Calculated properties

Q: What does HSE06 give for a nearest-neighbor Ge_Si–O_i pair in quartz (silica) (space group P3221, #154) (charge -1, spin 1/2, about C1 symmetry, nucleus: O with 2 Si at 1.60 to 1.61 Å, 2.76 Å from the atom with the most spin)?
A: The a_iso(¹⁷O) is -5.04 MHz, the axial component of the ¹⁷O hyperfine tensor, (A∥ − A_iso)/2 is -1.48 MHz, the ¹⁷O quadrupolar coupling constant CQ is -5.69 MHz, the ηQ is 0.06, the atomic spin population (Voronoi partitioning) is 0.008 electrons and the atomic s spin population ρs (PAW sphere) is 0.001 electrons.

Q: What does DD-PBE0 on HSE06 geometries give for V_Al in sapphire (alumina) (charge +2, spin 3/2, about C1 symmetry, nucleus: O with 3 Al at 1.85 to 1.95 Å, 3.06 Å from the atom with the most spin) (remark: a lower, rearranged state exists; the state is in doubt)?
A: The a_iso(¹⁷O) is -19.4 MHz, the axial component of the ¹⁷O hyperfine tensor, (A∥ − A_iso)/2 is -41.1 MHz, the ¹⁷O quadrupolar coupling constant CQ is -12.6 MHz and the atomic spin population (Voronoi partitioning) is 0.783 electrons.

Q: What does HSE06 give for W_Hf in monoclinic hafnium oxide (space group P21/c, #14) (charge -1, spin 3/2, about C1 symmetry, nucleus: O with 3 Hf at 2.12 to 2.26 Å and 1 W at 2.22 Å, 2.22 Å from the atom with the most spin)?
A: The a_iso(¹⁷O) is -2.93 MHz, the axial component of the ¹⁷O hyperfine tensor, (A∥ − A_iso)/2 is 1.52 MHz, the ¹⁷O quadrupolar coupling constant CQ is -0.96 MHz, the ηQ is 0.63, the atomic spin population (Voronoi partitioning) is 0.077 electrons and the atomic s spin population ρs (PAW sphere) is 0.001 electrons.

Q: What does r2SCAN on HSE06 geometries give for a vacancy of O in rutile TiO2 (space group P42/mnm) (charge 0, spin 1, about C1 symmetry, nucleus: O with 3 Ti at 1.88 to 2.03 Å, 2.03 Å from the atom with the most spin) (remark: in a test radical the isotropic part was over 25% off the all-electron value)?
A: The a_iso(¹⁷O) is 1.82 MHz and the axial component of the ¹⁷O hyperfine tensor, (A∥ − A_iso)/2 is -0.96 MHz.

Q: What does DD-PBE0 on HSE06 geometries give for a vacancy of O next to a vacancy of O in MgO (space group Fm-3m) (charge +1, spin 1/2, about D2h symmetry, nucleus: O with 6 Mg at 2.09 to 2.13 Å, 2.09 Å from the atom with the most spin, mean of 2 alike)?
A: The a_iso(¹⁷O) is -12.2 MHz, the axial component of the ¹⁷O hyperfine tensor, (A∥ − A_iso)/2 is -2.40 MHz, the ¹⁷O quadrupolar coupling constant CQ is -0.41 MHz and the atomic spin population (Voronoi partitioning) is 0.016 electrons.

Task: estimate the DD-PBE0 on HSE06 geometries result for a nearest-neighbor N_O–Zn_i pair in wurtzite zinc oxide (space group P63mc, #186) (charge +2, spin 1/2, about C1 symmetry, nucleus: O with 4 Zn at 1.94 to 1.99 Å, 3.18 Å from the atom with the most spin).
Answer: a_iso(¹⁷O) -9.77 MHz, axial component of the ¹⁷O hyperfine tensor, (A∥ − A_iso)/2 -8.27 MHz, ¹⁷O quadrupolar coupling constant CQ -0.79 MHz and atomic spin population (Voronoi partitioning) 0.047 electrons

Q: What does DD-PBE0 on HSE06 geometries give for C_i in baddeleyite (zirconia) (charge -1, spin 1/2, about C1 symmetry, nucleus: O with 3 Zr at 2.06 to 2.10 Å, 3.58 Å from the atom with the most spin) (remark: this charge is never the stable one)?
A: The a_iso(¹⁷O) is -4.48 MHz, the axial component of the ¹⁷O hyperfine tensor, (A∥ − A_iso)/2 is -2.98 MHz, the ¹⁷O quadrupolar coupling constant CQ is -1.02 MHz and the atomic spin population (Voronoi partitioning) is 0.019 electrons.

Task: estimate the HSE06 result for a nearest-neighbor V_O–V_Zn pair in InGaZnO4 (IGZO) (space group P2/m, #10) (Ga and Zn ordered in rows, charge +1, spin 1/2, on the O site with 2 Ga and 2 Zn at a mean 1.99 Å, about C1 symmetry, nucleus: O with 2 Ga at 1.84 Å and 1 Zn at 2.20 Å, 3.01 Å from the atom with the most spin).
Answer: a_iso(¹⁷O) -8.33 MHz, axial component of the ¹⁷O hyperfine tensor, (A∥ − A_iso)/2 -7.82 MHz, ¹⁷O quadrupolar coupling constant CQ -4.68 MHz, ηQ 0.51, atomic spin population (Voronoi partitioning) 0.043 electrons and atomic s spin population ρs (PAW sphere) 0.001 electrons

Task: estimate the DD-PBE0 on HSE06 geometries result for Ni_In in bixbyite indium oxide (space group Ia-3, #206) (charge 0, spin 1/2, on the In site with 6 O at a mean 2.18 Å, about Ci symmetry, nucleus: O with 1 Ni at 1.96 Å and 3 In at 2.20 to 2.27 Å, 1.96 Å from the atom with the most spin, mean of 2 alike).
Answer: a_iso(¹⁷O) -8.57 MHz, axial component of the ¹⁷O hyperfine tensor, (A∥ − A_iso)/2 4.82 MHz, ¹⁷O quadrupolar coupling constant CQ -4.65 MHz and atomic spin population (Voronoi partitioning) -0.038 electrons

Q: What does r2SCAN on HSE06 geometries give for N on O's site next to a vacancy of O in rutile GeO2 (space group P42/mnm) (charge +2, spin 1/2, about C2v symmetry, nucleus: O with 3 Ge at 1.87 to 1.93 Å, 2.77 Å from the atom with the most spin, mean of 4 alike) (remark: in a test radical the isotropic part was over 25% off the all-electron value)?
A: The a_iso(¹⁷O) is -0.88 MHz and the axial component of the ¹⁷O hyperfine tensor, (A∥ − A_iso)/2 is -2.11 MHz.

Q: What does HSE06 give for N on O's site in beta-Ga2O3 (space group C2/m) (charge 0, spin 1/2, on the O site with 3 Ga at a mean 1.87 Å, about Cs symmetry, nucleus: O with 3 Ga at 1.84 to 1.95 Å, 2.95 Å from the atom with the most spin)?
A: The a_iso(¹⁷O) is -4.57 MHz, the axial component of the ¹⁷O hyperfine tensor, (A∥ − A_iso)/2 is -4.26 MHz, the ¹⁷O quadrupolar coupling constant CQ is 6.27 MHz, the ηQ is 0.05, the atomic spin population (Voronoi partitioning) is 0.023 electrons and the atomic s spin population ρs (PAW sphere) is 0.001 electrons.

Q: What does HSE06 give for a nearest-neighbor V_O–V_Si pair in hafnon (hafnium silicate) (charge -3, spin 1/2, about Cs symmetry, nucleus: O with 1 Si at 1.62 Å and 2 Hf at 2.14 to 2.24 Å, 2.14 Å from the atom with the most spin)?
A: The a_iso(¹⁷O) is -37.2 MHz, the axial component of the ¹⁷O hyperfine tensor, (A∥ − A_iso)/2 is -1.59 MHz, the atomic spin population (Voronoi partitioning) is 0.018 electrons, the atomic s spin population ρs (PAW sphere) is 0.004 electrons and the local p-channel spin population (PAW-sphere projection) is 0.006 electrons.

Task: estimate the DD-PBE0 on HSE06 geometries result for Cu on Si's site in Si2N2O (space group Cmc21) (charge 0, spin 3/2, about C1 symmetry, nucleus: O with 1 Si at 1.60 Å and 1 Cu at 1.81 Å, 1.81 Å from the atom with the most spin).
Answer: a_iso(¹⁷O) -18.6 MHz, axial component of the ¹⁷O hyperfine tensor, (A∥ − A_iso)/2 4.66 MHz, ¹⁷O quadrupolar coupling constant CQ -3.97 MHz and atomic spin population (Voronoi partitioning) 0.148 electrons

Q: What does HSE06 give for C_O in HfZrO4 (HZO) (space group Pc, #7) (polar orthorhombic phase, Hf and Zr in alternate (001) planes, charge -1, spin 1/2, on the O site with 2 Hf and 2 Zr at a mean 2.19 Å, about C1 symmetry, nucleus: O with 2 Hf at 2.13 to 2.23 Å and 2 Zr at 2.17 to 2.28 Å, 2.55 Å from the atom with the most spin) (remark: this charge is never the stable one)?
A: The a_iso(¹⁷O) is -22.6 MHz, the axial component of the ¹⁷O hyperfine tensor, (A∥ − A_iso)/2 is -8.48 MHz, the ¹⁷O quadrupolar coupling constant CQ is 1.09 MHz, the ηQ is 0.87, the atomic spin population (Voronoi partitioning) is 0.056 electrons and the atomic s spin population ρs (PAW sphere) is 0.003 electrons.

Q: What does DD-PBE0 on HSE06 geometries give for V_O in C-type yttrium oxide (charge -1, spin 1/2, about C1 symmetry, nucleus: O with 4 Y at 2.24 to 2.30 Å, 4.32 Å from the atom with the most spin)?
A: The a_iso(¹⁷O) is -9.91 MHz, the axial component of the ¹⁷O hyperfine tensor, (A∥ − A_iso)/2 is -1.84 MHz, the ¹⁷O quadrupolar coupling constant CQ is -0.85 MHz and the atomic spin population (Voronoi partitioning) is 0.036 electrons.

Task: estimate the HSE06 result for a vacancy of O next to a vacancy of O in hexagonal La2O3 (space group P-3m1) (charge +1, spin 1/2, on the O site with 6 La at a mean 2.73 Å and the O site with 4 La at a mean 2.39 Å, about Cs symmetry, nucleus: O with 6 La at 2.55 to 2.80 Å, 6.18 Å from the atom with the most spin, mean of 2 alike).
Answer: a_iso(¹⁷O) -4.81 MHz, axial component of the ¹⁷O hyperfine tensor, (A∥ − A_iso)/2 -0.70 MHz, ¹⁷O quadrupolar coupling constant CQ 0.44 MHz, ηQ 0.82, atomic spin population (Voronoi partitioning) 0.006 electrons and atomic s spin population ρs (PAW sphere) 0.001 electrons